Computed values

When rhombohedral BaAlGaB2O7 (space group R3) is calculated with DFT (r2SCAN) (remark: without LO-TO splitting), the maximum zone-center phonon frequency (no LO-TO splitting) is 1298 cm⁻¹.

We ran DFT (PBEsol) on hexagonal AlB2N3 (space group P6_3mc) (-0.5% biaxial strain in the (0001) plane) (remark: without LO-TO splitting) and found that its maximum zone-center phonon frequency (no LO-TO splitting) is 1240 cm⁻¹.

When orthorhombic NbMo2Si6 (space group C222) is calculated with DFT (PBEsol) (remark: without LO-TO splitting), the maximum zone-center phonon frequency (no LO-TO splitting) is 424 cm⁻¹.

When tetragonal Hf2TaWC4 (space group I4/mmm) is calculated with PET-OMat-S (machine-learned potential) (remark: without LO-TO splitting), the maximum zone-center phonon frequency (no LO-TO splitting) is 683 cm⁻¹.

We ran DFT (PBEsol) on orthorhombic In3GaAl2As6 (space group Pmm2) (remark: without LO-TO splitting) and found that its maximum zone-center phonon frequency (no LO-TO splitting) is 342 cm⁻¹.

We ran DFT (PBEsol) on Nb5Ni (space group Cmmm) (at 10 GPa) (remark: without LO-TO splitting) and found that its maximum zone-center phonon frequency (no LO-TO splitting) is 275 cm⁻¹.

We ran PET-OMAD-S (machine-learned potential) on tetragonal AgAl3As2Te2 (space group P-4m2) (remark: without LO-TO splitting) and found that its maximum zone-center phonon frequency (no LO-TO splitting) is 364 cm⁻¹.

We ran DFT (PBEsol) on TaNbCo3Cu (space group R3m) (+3% biaxial strain in the (0001) plane) (remark: without LO-TO splitting) and found that its maximum zone-center phonon frequency (no LO-TO splitting) is 386 cm⁻¹.